DFT results

Q: What does transition-state theory on rev-vdW-DF2//r²SCAN+rVV10 give for (1-ethyl-1,4-cyclohexadiene)(ethylbenzene)ruthenium adsorbed on amorphous Ta$_{2}$O$_{5}$ with 4.7×10¹⁴ OH/cm² (1.27 nm² surface unit cell) (remark: not checked against measurements; one patch of a glass that a learned potential made; the slab has a lower form)?
A: The activation energy of non-dissociative desorption at 250 °C (Arrhenius) is 1.13 eV, the log10(k$_{des}$/s⁻¹) for molecular desorption at 150 °C is 5.0, the log10(k$_{des}$/s⁻¹) for molecular desorption at 250 °C is 7.6, the log10(k$_{des}$/s⁻¹) for molecular desorption at 350 °C is 9.4 and the log10(k$_{des}$/s⁻¹) for molecular desorption at 450 °C is 10.6.

Task: estimate the transition-state theory on ωB97M-V//r²SCAN+rVV10 result for tricarbonyl(cycloheptatriene)molybdenum adsorbed on a full inhibitor layer of butylphosphonic acid (bound by BuPO3H2 + OH* → PC4H10O3* + H2O; 5.4 per nm²), less one molecule per cell, on amorphous Al$_{2}$O$_{3}$ with 7.2×10¹⁴ OH/cm² (1.11 nm² surface unit cell) (remark: not checked against measurements; one patch of a glass that a learned potential made; the reference layer relaxed to a lower form; the slab has a lower form; with estimated vibrations).
Answer: activation energy of non-dissociative desorption at 250 °C (Arrhenius) 0.76 eV, log10(k$_{des}$/s⁻¹) for molecular desorption at 150 °C 8.9, log10(k$_{des}$/s⁻¹) for molecular desorption at 250 °C 10.7 and log10(k$_{des}$/s⁻¹) for molecular desorption at 350 °C 11.8

Q: What does transition-state theory on HSE06-D3(BJ)//r²SCAN+rVV10 give for (cyclopentadienyl)tris(dimethylamido)hafnium adsorbed on a full inhibitor layer of methanesulfonic acid (bound by MeSO3H + NH2* → CH3SO3* + NH3; 3.4 per nm²) on a-Si$_{3}$N$_{4}$ surface bearing 4.3 NH$_{2}$ groups and 4.3 NH groups per nm² (1.16 nm² surface unit cell) (remark: not checked against measurements; one patch of a glass that a learned potential made; the slab has a lower form; with estimated vibrations)?
A: The activation energy of non-dissociative desorption at 250 °C (Arrhenius) is 0.76 eV, the log10(k$_{des}$/s⁻¹) for molecular desorption at 150 °C is 10.1, the log10(k$_{des}$/s⁻¹) for molecular desorption at 250 °C is 11.8 and the log10(k$_{des}$/s⁻¹) for molecular desorption at 350 °C is 13.0.

Q: What does transition-state theory on ωB97M-V//r²SCAN+rVV10 give for AlCl3 adsorbed on a full inhibitor layer of (dimethylamino)trimethylsilane (bound by SiMe3(NMe2) + H* → SiC3H9* + C2H7N; 2.8 per nm²), less one molecule per cell, on amorphous SiO2 with 4.1 OH per nm² (1.45 nm² cell) (remark: not checked against measurements; one patch of a glass that a learned potential made; the slab has a lower form; with estimated vibrations)?
A: The activation energy of non-dissociative desorption at 250 °C (Arrhenius) is 1.52 eV, the log10(k$_{des}$/s⁻¹) for molecular desorption at 150 °C is 0.0, the log10(k$_{des}$/s⁻¹) for molecular desorption at 250 °C is 3.5 and the log10(k$_{des}$/s⁻¹) for molecular desorption at 350 °C is 5.8.

Q: What does transition-state theory on r²SCAN+rVV10 give for bis(ethylbenzene)molybdenum adsorbed on a full inhibitor layer of butanal (bound by butanal → C4H7O* + ½ H2; 5.6 per nm²), less one molecule per cell, on bare TiN(100) (1.78 nm² cell) (remark: not checked against measurements; with estimated vibrations)?
A: The activation energy of non-dissociative desorption at 250 °C (Arrhenius) is 0.81 eV, the log10 of the desorption prefactor of the molecularly adsorbed species in s⁻¹ at 250 °C is 18.4, the log10(k$_{des}$/s⁻¹) for molecular desorption at 150 °C is 8.8, the log10(k$_{des}$/s⁻¹) for molecular desorption at 250 °C is 10.6 and the log10(k$_{des}$/s⁻¹) for molecular desorption at 350 °C is 11.9.

Q: What does transition-state theory on r²SCAN+rVV10 give for MoCl5 adsorbed on clean Rh(111) (0.99 nm² surface unit cell) (remark: r2SCAN+rVV10's magnetism here may be an artefact)?
A: The activation energy of non-dissociative desorption at 250 °C (Arrhenius) is 4.99 eV, the log10 of the desorption prefactor of the molecularly adsorbed species in s⁻¹ at 250 °C is 18.3, the log10(k$_{des}$/s⁻¹) for molecular desorption at 150 °C is -41.2, the log10(k$_{des}$/s⁻¹) for molecular desorption at 250 °C is -29.8, the log10(k$_{des}$/s⁻¹) for molecular desorption at 350 °C is -22.1 and the log10(k$_{des}$/s⁻¹) for molecular desorption at 450 °C is -16.6.

Q: What does transition-state theory on rev-vdW-DF2//r²SCAN+rVV10 give for bis(acetylacetonato)dicarbonylruthenium adsorbed on a full inhibitor layer of (dimethylamino)trimethylsilane (bound by SiMe3(NMe2) → SiC5H14N* + ½ H2; 1.9 per nm²) on clean Ru(0001) (1.57 nm² surface unit cell) (remark: not checked against measurements; the inhibitors move aside, over an unknown barrier; with estimated vibrations)?
A: The activation energy of non-dissociative desorption at 250 °C (Arrhenius) is 0.94 eV, the log10(k$_{des}$/s⁻¹) for molecular desorption at 150 °C is 9.2, the log10(k$_{des}$/s⁻¹) for molecular desorption at 250 °C is 11.3 and the log10(k$_{des}$/s⁻¹) for molecular desorption at 350 °C is 12.8.

Task: estimate the transition-state theory on HSE06-D3(BJ)//r²SCAN+rVV10 result for MoCl5 adsorbed on a full inhibitor layer of acetic acid (bound by AcOH + OH* → C2H3O2* + H2O; 5.6 per nm²), less one molecule per cell, on Cu2O(100) with 5.6 bridging OH per nm² (a model of copper's native oxide) (1.43 nm² cell) (remark: not checked against measurements; with estimated vibrations).
Answer: activation energy of non-dissociative desorption at 400 °C (Arrhenius) 1.50 eV, log10(k$_{des}$/s⁻¹) for molecular desorption at 250 °C 3.2, log10(k$_{des}$/s⁻¹) for molecular desorption at 400 °C 6.4 and log10(k$_{des}$/s⁻¹) for molecular desorption at 550 °C 8.5

Q: What does transition-state theory on rev-vdW-DF2//r²SCAN+rVV10 give for MoO2Cl2 adsorbed on a full inhibitor layer of CF3COOH (bound by CF3COOH → C2OF3* + O* + ½ H2; 3.9 per nm²) on clean Mo(110) (1.54 nm² surface unit cell) (remark: not checked against measurements; with estimated vibrations)?
A: The activation energy of non-dissociative desorption at 400 °C (Arrhenius) is 1.32 eV, the log10(k$_{des}$/s⁻¹) for molecular desorption at 250 °C is 5.4, the log10(k$_{des}$/s⁻¹) for molecular desorption at 400 °C is 8.3 and the log10(k$_{des}$/s⁻¹) for molecular desorption at 550 °C is 10.0.

Q: What does transition-state theory on r²SCAN+rVV10 give for bis(cyclopentadienyl)dimethylhafnium adsorbed on a full inhibitor layer of acetylacetone (enol) (bound by Hacac + OH* → C5H7O2* + H2O; 3.3 per nm²), less one molecule per cell, on amorphous HfO$_{2}$ with 6.7×10¹⁴ OH/cm² (1.19 nm² surface unit cell) (remark: not checked against measurements; one patch of a glass that a learned potential made; with estimated vibrations)?
A: The activation energy of non-dissociative desorption at 250 °C (Arrhenius) is 0.51 eV, the log10 of the desorption prefactor of the molecularly adsorbed species in s⁻¹ at 250 °C is 17.8, the log10(k$_{des}$/s⁻¹) for molecular desorption at 150 °C is 11.7 and the log10(k$_{des}$/s⁻¹) for molecular desorption at 250 °C is 12.9.

Task: estimate the transition-state theory on rev-vdW-DF2//r²SCAN+rVV10 result for tricarbonyl(2,3-dimethylbutadiene)ruthenium adsorbed on a full inhibitor layer of acetylacetone (enol) (bound by Hacac → C5H7O2* + ½ H2; 2.7 per nm²), less one molecule per cell, on clean Cu(111) (1.48 nm² surface unit cell) (remark: not checked against measurements; the inhibitors move aside, over an unknown barrier; with estimated vibrations).
Answer: activation energy of non-dissociative desorption at 250 °C (Arrhenius) 0.70 eV, log10(k$_{des}$/s⁻¹) for molecular desorption at 150 °C 10.1, log10(k$_{des}$/s⁻¹) for molecular desorption at 250 °C 11.7 and log10(k$_{des}$/s⁻¹) for molecular desorption at 350 °C 12.8

Task: estimate the transition-state theory on r²SCAN+rVV10 result for trichloro(cyclopentadienyl)hafnium adsorbed on bare W(110) (1.13 nm² cell) (remark: the adsorbed molecule has a nearly broken bond).
Answer: activation energy of non-dissociative desorption at 250 °C (Arrhenius) 3.20 eV, log10 of the desorption prefactor of the molecularly adsorbed species in s⁻¹ at 250 °C 18.3, log10(k$_{des}$/s⁻¹) for molecular desorption at 150 °C -19.9, log10(k$_{des}$/s⁻¹) for molecular desorption at 250 °C -12.6, log10(k$_{des}$/s⁻¹) for molecular desorption at 350 °C -7.7 and log10(k$_{des}$/s⁻¹) for molecular desorption at 450 °C -4.1

Task: estimate the transition-state theory on optB88-vdW//r²SCAN+rVV10 result for bis(tert-butylimido)bis(dimethylamido)molybdenum adsorbed on hydroxylated ($\bar{1}$11) surface of monoclinic ZrO$_{2}$, with 4.5 bridging OH groups per nm² (1.33 nm² surface unit cell) (remark: not checked against measurements; includes a rearrangement of the surface).
Answer: activation energy of non-dissociative desorption at 250 °C (Arrhenius) 1.96 eV, log10(k$_{des}$/s⁻¹) for molecular desorption at 150 °C 1.1, log10(k$_{des}$/s⁻¹) for molecular desorption at 250 °C 5.6, log10(k$_{des}$/s⁻¹) for molecular desorption at 350 °C 8.6 and log10(k$_{des}$/s⁻¹) for molecular desorption at 450 °C 10.8

Task: estimate the transition-state theory on HSE06-D3(BJ)//r²SCAN+rVV10 result for bis(ethylcyclopentadienyl)ruthenium adsorbed on a full inhibitor layer of butylphosphonic acid (bound by BuPO3H2 + OH* → PC4H10O3* + H2O; 3.4 per nm²) on amorphous TiO$_{2}$ with 4.1×10¹⁴ OH/cm² (1.46 nm² surface unit cell) (remark: not checked against measurements; one patch of a glass that a learned potential made; with estimated vibrations).
Answer: activation energy of non-dissociative desorption at 250 °C (Arrhenius) 0.80 eV, log10(k$_{des}$/s⁻¹) for molecular desorption at 150 °C 8.7, log10(k$_{des}$/s⁻¹) for molecular desorption at 250 °C 10.6 and log10(k$_{des}$/s⁻¹) for molecular desorption at 350 °C 11.8

Task: estimate the transition-state theory on r²SCAN+rVV10 result for bis(ethylcyclopentadienyl)ruthenium adsorbed on a full inhibitor layer of aniline (bound by aniline → C6H6N* + ½ H2; 2.0 per nm²) on clean Co(0001) (1.47 nm² surface unit cell) (remark: not checked against measurements; the inhibitors move aside, over an unknown barrier; with estimated vibrations).
Answer: activation energy of non-dissociative desorption at 250 °C (Arrhenius) 0.76 eV, log10 of the desorption prefactor of the molecularly adsorbed species in s⁻¹ at 250 °C 18.2, log10(k$_{des}$/s⁻¹) for molecular desorption at 150 °C 9.2, log10(k$_{des}$/s⁻¹) for molecular desorption at 250 °C 10.9 and log10(k$_{des}$/s⁻¹) for molecular desorption at 350 °C 12.1

Task: estimate the transition-state theory on rev-vdW-DF2//r²SCAN+rVV10 result for MoOF4 adsorbed on amorphous RuO$_{2}$ film on Ru(0001) bearing 3.8 OH/nm² (model of the native oxide on Ru) (1.57 nm² surface unit cell) (remark: not checked against measurements; a structure isn't fully relaxed; its electronic state is in doubt; one patch of a glass that a learned potential made; the reference surface relaxed to a lower form).
Answer: activation energy of non-dissociative desorption at 250 °C (Arrhenius) 1.68 eV, log10(k$_{des}$/s⁻¹) for molecular desorption at 150 °C -2.3, log10(k$_{des}$/s⁻¹) for molecular desorption at 250 °C 1.5, log10(k$_{des}$/s⁻¹) for molecular desorption at 350 °C 4.1 and log10(k$_{des}$/s⁻¹) for molecular desorption at 450 °C 6.0

Q: What does transition-state theory on r²SCAN+rVV10 give for RuO4 adsorbed on bare NiSi(010) slab cut from the Pnma cell with b as its shortest edge (1.13 nm² surface unit cell) (remark: not checked against measurements; the adsorbed molecule has a nearly broken bond; the slab has a lower form)?
A: The activation energy of non-dissociative desorption at 250 °C (Arrhenius) is 7.70 eV, the log10 of the desorption prefactor of the molecularly adsorbed species in s⁻¹ at 250 °C is 17.7, the log10(k$_{des}$/s⁻¹) for molecular desorption at 150 °C is -74.0, the log10(k$_{des}$/s⁻¹) for molecular desorption at 250 °C is -56.4, the log10(k$_{des}$/s⁻¹) for molecular desorption at 350 °C is -44.6 and the log10(k$_{des}$/s⁻¹) for molecular desorption at 450 °C is -36.0.